Y3Ag3Ga8 (Immm), crystal structure from r²SCAN, cell edges a, b, c in order of increasing length / HSE / G/A (ballistic) across (111) 0.234 ×10¹⁵ S/m²
the gas-phase dissociation SnF2(OH)⁺ → SnF2⁺ + OH / ωB97M-V//ωB97X-D3(BJ) (remark: not checked against measurements) / ΔE of dissociation at 0 K 3.23 eV